Computed values

When NbRu3Si2 in No. 123 is calculated with WC, the D(E) averaged from about 0.4 eV below to about 0.4 eV above EF is 0.556 states/eV per atom. When NbWMoFe in Imm2 is calculated with DFT-PBEsol, the D(E) averaged from about 0.4 eV below to about 0.4 eV above EF is 0.836 states/eV per atom, the DOS spin polarization near EF is 36.37 %, the frequency of the highest optical mode at Γ in the computed cell is 251.8 cm⁻¹ and the largest atomic spin magnetic moment is 1.236 μB. When Mg3Ta2NbN6 in No. 12 is calculated with WC, the D(E) averaged from about 0.4 eV below to about 0.4 eV above EF is 0.311 states/eV per atom. When Y3GeC in No. 221 is calculated with HISS, the D(E) averaged from about 0.4 eV below to about 0.4 eV above EF is 0.368 states/eV per atom and the frequency of the highest optical mode at Γ in the computed cell is 534.3 cm⁻¹. When GeSn10C in P3m1 is calculated with DFT-r2SCAN, the D(E) averaged from about 0.4 eV below to about 0.4 eV above EF is 0.161 states/eV per atom. When Ni4Sn5Ge3 in P-43m (+2.4% uniaxial strain along [001], other dimensions held) is calculated with DFT (LDA), the D(E) averaged from about 0.4 eV below to about 0.4 eV above EF is 0.373 states/eV per atom, the E_strain is 5.126 meV/atom and the uniaxial stress (tension positive) is 3.914 GPa. When TiMo5 in No. 2 is calculated with DFT-HSE06, the D(E) averaged from about 0.4 eV below to about 0.4 eV above EF is 0.456 states/eV per atom. When ordered PtSe1.2Te0.8 in No. 156 is calculated with r2SCAN+D3(BJ), the D(E) averaged from about 0.4 eV below to about 0.4 eV above EF is 0.308 states/eV per atom.